DFT results

Q: What does transition-state theory on r2SCAN+rVV10 give for the reaction Hf(NMe2)4 → HfC8H24N4(H)* (in which the surface's O-H bond parts, with what it took from the surface in brackets; Hf(NMe2)4 = tetrakis(dimethylamido)hafnium) at a full inhibitor layer of 1-hexyne (bound by BuCCH + OH* → C6H9* + H2O; 5.0 per nm²) on amorphous HfO2 with 6.7 OH per nm² (1.19 nm² cell, gas at 10 Pa) (remark: not checked against measurements; a higher saddle may lie on the way; a product has no bond to the surface, and might desorb; an unconfirmed saddle; one patch of a glass that a learned potential made; the inhibitors move aside, over an unknown barrier; the product can fall back, so it assumes a further step that takes 1 s; with estimated vibrations)?
A: The lg(r_net / s⁻¹) per site, competing pathways excluded, T = 150 °C is -45.3, the lg(r_net / s⁻¹) per site, competing pathways excluded, T = 250 °C is -40.6 and the lg(r_net / s⁻¹) per site, competing pathways excluded, T = 350 °C is -37.4.

Task: estimate the transition-state theory on rev-vdW-DF2//r2SCAN+rVV10 result for the reaction Ru(cymene)(chd) → C16H21Ru* + H* (by C-H scission; Ru(cymene)(chd) = (1,3-cyclohexadiene)(p-cymene)ruthenium) on TiN(111) + 1 ML O (next-layer N sites) + 1/3 ML H (on O) (lateral cell area 0.93 nm², under 10 Pa of gas) (remark: this method missed its lab check on sticking probabilities; crowded by its periodic images; the product can fall back, so it assumes a further step that takes 1 s; with estimated vibrations).
Answer: lg(r_net / s⁻¹) per site, competing pathways excluded, T = 150 °C -25.1, lg(r_net / s⁻¹) per site, competing pathways excluded, T = 250 °C -23.2, lg(r_net / s⁻¹) per site, competing pathways excluded, T = 350 °C -21.9 and lg(r_net / s⁻¹) per site, competing pathways excluded, T = 450 °C -21.0

Task: estimate the transition-state theory on rev-vdW-DF2//r2SCAN+rVV10 result for the reaction Ru(tmm)(CO)3 → Ru(tmm)(CO)2* + CO* (Ru(tmm)(CO)3 = tricarbonyl(trimethylenemethane)ruthenium) at a full inhibitor layer of butanal (bound by butanal → C4H7O* + ½ H2; 4.0 per nm²), less one molecule per cell, on clean (110) facet of W (lateral cell area 1.48 nm², under 10 Pa of gas) (remark: not checked against measurements; from a constrained structure, not a true saddle; the inhibitors move aside, over an unknown barrier; the rate leaves out the wait in a deeper state, so may be far too fast; the top may be a constrained point on the way into the layer; the top may be too high; with estimated vibrations).
Answer: lg(r_net / s⁻¹) per site, competing pathways excluded, T = 150 °C -7.0, lg(r_net / s⁻¹) per site, competing pathways excluded, T = 250 °C -6.3 and lg(r_net / s⁻¹) per site, competing pathways excluded, T = 350 °C -5.7

Q: What does transition-state theory on rev-vdW-DF2//r2SCAN+rVV10 give for the reaction C6H9* + H2O → BuCCH + OH* at a full inhibitor layer of 1-hexyne (bound by BuCCH → C6H9* + ½ H2; 6.1 per nm²) on clean (111) facet of Cu (lateral cell area 1.48 nm², under 10 Pa of gas) (remark: r2SCAN+rVV10 missed its lab check on layers' densities and losses; includes a rearrangement of the surface; other bonds change too)?
A: The lg(r_net / s⁻¹) per site, competing pathways excluded, T = 150 °C is -9.5, the lg(r_net / s⁻¹) per site, competing pathways excluded, T = 250 °C is -6.8, the lg(r_net / s⁻¹) per site, competing pathways excluded, T = 350 °C is -5.5 and the lg(r_net / s⁻¹) per site, competing pathways excluded, T = 450 °C is -4.8.